{"compound": "monoclinic titanium tantalum nitride TiTa3N6", "space_group": "C2/m", "method": "r2SCAN", "formation energy from the elements [eV atom⁻¹]": -1.36}